Simulation summary

According to HISS+SOC, CaLaZnSbO6 (Cm) has a volume of 12.3 Å³ per atom.

According to PET-OMat-S (machine-learned potential), orthorhombic TiMo2 (No. 65) has a volume of 15.8 Å³ per atom.

At the MS2 level, trigonal BaAg2Te2 (No. 164) shows a volume of 30.3 Å³ per atom.

According to DFT (PBEsol), monoclinic Li3H3As2 (No. 6) has a volume of 15.3 Å³ per atom.

At the TM level, hexagonal TiBiTe2 (No. 187) shows a volume of 28.2 Å³ per atom.

According to AM05, rhombohedral ordered CaS0.5Te0.5 (No. 160) has a volume of 27.1 Å³ per atom.

At the HISS level, tetragonal MgRh2NiC (No. 123) shows a volume of 12.0 Å³ per atom.

At the MACE-MPA-0 (machine-learned potential) level, Mg3BeP2O (P4/mmm) shows a volume of 16.5 Å³ per atom.

At the DFT (r2SCAN) level, triclinic ordered Sc0.5Ga0.5N (No. 1) shows a volume of 12.9 Å³ per atom.

At the HSEsol+SOC level, Zn3CdSTe3 (Cm) shows a volume of 26.9 Å³ per atom.

According to vdW-DF2, monoclinic WTi4 (No. 12) has a volume of 17.6 Å³ per atom.

According to HSE06+D3(BJ), TiMoSSe3 (P3m1) has a volume of 19.1 Å³ per atom.

At the MACE-MPA-0+D3(BJ) (machine-learned potential) level, triclinic IBrCl2 (No. 2) (pressurized to 4 GPa) shows a volume of 26.5 Å³ per atom.

At the DFT (PBEsol) level, tetragonal VRe2 (No. 139) shows a volume of 13.9 Å³ per atom.

At the HSE12s level, orthorhombic NbW2C (No. 63) shows a volume of 13.2 Å³ per atom.

According to DFT (PBEsol), tetragonal LaAuZnGa2 (No. 119) has a volume of 19.6 Å³ per atom.

At the hybrid DFT (HSE06) level, orthorhombic ScInCaSe3 (No. 63) shows a volume of 27.4 Å³ per atom.

At the PBEsol+D3 level, orthorhombic B2NP (No. 31) ([010] axis strained uniaxially by -1.5%) shows a volume of 8.5 Å³ per atom.

According to DFT (PBEsol), orthorhombic Ti2N2O (No. 36) has a volume of 16.2 Å³ per atom.

According to DFT (PBEsol), La4SeS3Po2 (Cm) has a volume of 30.6 Å³ per atom.

According to DFT (r2SCAN), rhombohedral NaYIn2Br6 (No. 146) has a volume of 34.6 Å³ per atom.

According to DFT (LDA), tetragonal Ti5Mo3 (No. 123) has a volume of 15.3 Å³ per atom.

According to DFT (r2SCAN), hexagonal ScTiB4 (No. 191) has a volume of 9.2 Å³ per atom.

At the DFT (LDA) level, Nb5Pd (Cmmm) shows a volume of 16.6 Å³ per atom.